{"formula": "a-SiO2 with an OH site density of 4.1 sites/nm²", "case": "reaction [CH3O3S]* + Ru(tmm)(CO)3 → [CH3O3S]Ru(tmm)(CO)2* + CO (Ru(tmm)(CO)3 = tricarbonyl(trimethylenemethane)ruthenium) at a full inhibitor layer of methanesulfonic acid (bound by MeSO3H + OH* → CH3SO3* + H2O; 3.4 per nm²), in-plane cell area 1.45 nm², pressure of the gas 10 Pa", "xc": "transition-state theory on HSE06-D3(BJ)//r2SCAN+rVV10", "remark": "not checked against measurements; from a constrained structure, not a true saddle; one patch of a glass that a learned potential made; the slab has a lower form; with estimated vibrations", "Arrhenius activation energy for reaction from the adsorbed state (250 °C) [eV]": 2.41, "common logarithm of the forward reaction rate coefficient (per second, from the adsorbed state) at 250 °C": -11.3, "log10 k_r (reverse reaction, k_r in s⁻¹) at 250 °C": 8.0, "log10 of the reactive sticking coefficient at 250 °C": -23.3}
{"formula": "bare (0001) face of ruthenium", "case": "reaction Ru(tmm)(CO)3 → Ru(tmm)(CO)2* + CO* (Ru(tmm)(CO)3 = tricarbonyl(trimethylenemethane)ruthenium) at a full inhibitor layer of hexanethiol (bound by HexSH → C6H13S* + ½ H2; 5.7 per nm²), in-plane cell area 1.57 nm², pressure of the gas 10 Pa", "xc": "transition-state theory on optB88-vdW//r2SCAN+rVV10", "remark": "not checked against measurements; a higher saddle may lie on the way; a spectator ligand has slipped on or left its metal; the inhibitors move aside, over an unknown barrier; with estimated vibrations", "Arrhenius activation energy for reaction from the adsorbed state (250 °C) [eV]": 2.86, "common logarithm of the forward reaction rate coefficient (per second, from the adsorbed state) at 250 °C": -15.1, "log10 k_r (reverse reaction, k_r in s⁻¹) at 250 °C": 3.9, "log10 of the site-normalized forward reaction rate in s⁻¹ at 250 °C, treating the reaction as irreversible": -25.6}